TiTa2Co9 (space group P-3m1) by DFT-r2SCAN → mean atomic volume 12 Å^3/atom
Cu2MoO5 (space group I41/a) by DFT-r2SCAN → density 5.37 g cm⁻³, E_hull (compound itself excluded from the hull) 57 meV per atom, cohesive energy of the solid 4.83 eV/atom
ScV3O6 (space group P1) by r2SCAN+U → net magnetic moment μ 0.0 μB/atom
Au2Sc2SnS4 (space group Cm) by r2SCAN+rVV10 → mean atomic volume 21 Å^3/atom